## tetragonal Pd9Ga2Bi (P4/mmm, no. 123)
DFT (r2SCAN) results
absorption of a small sphere in water (400 to 700 nm): 12 μm²/μm³
absorption of a small sphere in water (700 to 1350 nm): 2.7 μm²/μm³

## rhombohedral Sr2LaN2 (R-3m, no. 166)
r2SCAN+rVV10 results
absorption of a small sphere in water (400 to 700 nm): 13 μm²/μm³
absorption of a small sphere in water (700 to 1350 nm): 4.4 μm²/μm³

## cubic MgCuAgGa (F-43m, no. 216)
DFT (r2SCAN) results
absorption of a small sphere in water (400 to 700 nm): 10 μm²/μm³
absorption of a small sphere in water (700 to 1350 nm): 8.0 μm²/μm³

## rhombohedral SrMgAg4Zn2 (R-3m, no. 166)
DFT (r2SCAN) results
absorption of a small sphere in water (400 to 700 nm): 27 μm²/μm³
absorption of a small sphere in water (700 to 1350 nm): 2.0 μm²/μm³

## trigonal CaGa2Ge2 (P-3m1, no. 164)
DFT (r2SCAN) results
absorption of a small sphere in water (400 to 700 nm): 6.8 μm²/μm³
absorption of a small sphere in water (700 to 1350 nm): 1.6 μm²/μm³

## hexagonal Mo4GaGeC2 (P-6m2, no. 187)
DFT (r2SCAN) results
absorption of a small sphere in water (400 to 700 nm): 14 μm²/μm³
absorption of a small sphere in water (700 to 1350 nm): 4.5 μm²/μm³

## orthorhombic Tm5Sb3 (Pnma, no. 62)
r2SCAN+rVV10 results
absorption of a small sphere in water (400 to 700 nm): 16 μm²/μm³
absorption of a small sphere in water (700 to 1350 nm): 7.6 μm²/μm³

## orthorhombic Ta2NiAs (Amm2, no. 38)
DFT (r2SCAN) results
absorption of a small sphere in water (400 to 700 nm): 11 μm²/μm³
absorption of a small sphere in water (700 to 1350 nm): 4.2 μm²/μm³

## tetragonal V4Mn5Ru (P4/mmm, no. 123)
DFT (r2SCAN) results
absorption of a small sphere in water (400 to 700 nm): 8.8 μm²/μm³
absorption of a small sphere in water (700 to 1350 nm): 5.2 μm²/μm³

## tetragonal Rh4AuGa3 (P4/mmm, no. 123)
DFT (r2SCAN) results
absorption of a small sphere in water (400 to 700 nm): 15 μm²/μm³
absorption of a small sphere in water (700 to 1350 nm): 5.7 μm²/μm³

## Rh6In2C (P4/mmm)
DFT (r2SCAN) results
absorption of a small sphere in water (400 to 700 nm): 16 μm²/μm³
absorption of a small sphere in water (700 to 1350 nm): 3.9 μm²/μm³

## monoclinic Pd4Pt5Zn2 (C2/m, no. 12)
DFT (r2SCAN) results
absorption of a small sphere in water (400 to 700 nm): 15 μm²/μm³
absorption of a small sphere in water (700 to 1350 nm): 3.1 μm²/μm³

## monoclinic CaNi3Si2 (C2/m, no. 12)
DFT (r2SCAN) results
absorption of a small sphere in water (400 to 700 nm): 27 μm²/μm³
absorption of a small sphere in water (700 to 1350 nm): 5.3 μm²/μm³

## La8Ga2Si (C2/m)
DFT (r2SCAN) results
absorption of a small sphere in water (400 to 700 nm): 14 μm²/μm³
absorption of a small sphere in water (700 to 1350 nm): 4.1 μm²/μm³

## hexagonal Y3Ir2PdSn3 (P-62m, no. 189)
DFT (r2SCAN) results
absorption of a small sphere in water (400 to 700 nm): 14 μm²/μm³
absorption of a small sphere in water (700 to 1350 nm): 4.7 μm²/μm³

## tetragonal BaNi2Al2 (P4/nmm, no. 129)
DFT (r2SCAN) results
absorption of a small sphere in water (400 to 700 nm): 26 μm²/μm³
absorption of a small sphere in water (700 to 1350 nm): 6.1 μm²/μm³